First-principles data

Within r2SCAN+rVV10, Cs3 La1 Pm2 Te6 [C2/m, monoclinic] is found to have an electron effective mass along [010] of 0.45 m_0, a conduction-band effective mass along a of 0.45 m_0 and an out-of-plane (⊥ ab) electron effective mass m* of 0.63 m_0. Within DFT (r2SCAN), Fe3 Ir12 Mn1 [P4/mmm, tetragonal] is found to have a density of electronic states at εF of 0.79 per eV per atom. LiCoP3O9 [P212121] was studied in r2SCAN+U, where its theoretical smallest direct band-gap energy Eg,dir equals 3.76 eV. Within r2SCAN shifted to the HSE06 gap, Ba1 N1 O1 Y1 [Pca2₁, orthorhombic] is found to have a refractive index along the a axis at 589 nm of 2.24, a refractive index for 589 nm light polarised parallel to the b-axis of 2.28 and a refractive index for 589 nm light polarised parallel to the c-axis of 2.23. Within DFT (r2SCAN), Ag1 Cu4 Sr1 [F4̄3m, cubic] is found to have a principal component of the electric field gradient at the strontium site of 0.00 ×10²¹ V/m², a principal component of the electric field gradient at the copper site of -4.73 ×10²¹ V/m², an asymmetry parameter of the electric field gradient at Cu of 0.00, an unsigned quadrupole coupling constant (QCC) of Cu of 25.1 MHz, a position of the highest-frequency peak in the copper NQR spectrum of 12.6 MHz and a principal component of the electric field gradient at the silver site of 0.00 ×10²¹ V/m². Within r2SCAN+rVV10, C₁₃H₁₂Cl₂FeN₃O₃ [P1̄, triclinic] is found to have a mean Bader effective charge QB of N of -1.36 e, a mean Bader effective charge QB of H of 0.14 e, a mean Bader effective charge QB of Fe of 1.72 e, a mean Bader effective charge QB of C of 0.43 e, a mean Bader effective charge QB of O of -1.20 e and a mean Bader effective charge QB of Cl of -0.63 e. Within DFT (r2SCAN), Cu1 Ni2 Ti3 [Cmmm, orthorhombic] is found to have a Ti 3d orbital occupancy per atom of 3.0, an EF-referenced center of mass of the occupied Ti 3d partial DOS of -2.00 eV, a Ni 3d orbital occupancy per atom of 8.8, an EF-referenced center of mass of the occupied Ni 3d partial DOS of -2.42 eV, a Cu 3d orbital occupancy per atom of 9.6 and an EF-referenced center of mass of the occupied Cu 3d partial DOS of -3.58 eV. Cr2 Pa1 Se6 Tl3 [C2/m, monoclinic] was studied in r2SCAN+rVV10, where its principal component of the electric field gradient at the chromium site equals -0.62 ×10²¹ V/m², its asymmetry parameter of the electric field gradient at Cr equals 0.43, its unsigned quadrupole coupling constant (QCC) of Cr equals 2.26 MHz and its position of the highest-frequency peak in the chromium NQR spectrum equals 1.16 MHz. Within DFT (r2SCAN), As1 Sc3 Te1 [P2₁/m, monoclinic] (remark: metallic, and in good metals electrons carry most of the heat) is found to have a B/G of 1.80, a speed of sound (longitudinal) of 5.13 km/s, a transverse speed of sound of 2.90 km/s, a mean acoustic wave velocity of 3.22 km/s, a Debye characteristic temperature of 339 K and an amorphous limit of the lattice thermal conductivity of 0.76 W/m·K. Within r2SCAN+rVV10, C₈H₈N₂ [P2₁2₁2₁, orthorhombic] is found to have a hole effective mass along a of 5.7 m_0, a mh* (∥ c) of 6.9 m_0 and a hole mass along the b-axis of 9.2 m_0. Within DFT (r2SCAN), Cu6 In1 Zn6 [Immm, orthorhombic] is found to have a principal component of the electric field gradient at the indium site of -1.68 ×10²¹ V/m², an asymmetry parameter of the electric field gradient at In of 0.59, an unsigned quadrupole coupling constant (QCC) of In of 31.4 MHz and a position of the highest-frequency peak in the indium NQR spectrum of 5.08 MHz. Na5Pr4Si4O16F [I-4] was studied in DFT (r2SCAN) (remark: 4f levels left out), where its bandgap pressure coefficient αP equals 65.0 meV/GPa, its theoretical band-gap deformation potential dE_g/d ln V equals -6.27 eV, its theoretical derivative of the smallest direct gap with respect to ln V equals -6.17 eV and its bulk modulus equals 96.5 GPa.